- elpasolite Rb2NaBiF6: r2SCAN formation energy from the elements -2.83 eV atom⁻¹